Calculated properties

Compound; Case; Theory; Remark; Adsorption energy E_ads (negative = exothermic) [eV]
atomic S/Ru(0001), clean surface; coverage 0.99 per nm²; vdW-DF2; the same calculation in r2SCAN+rVV10 missed its lab check; -4.97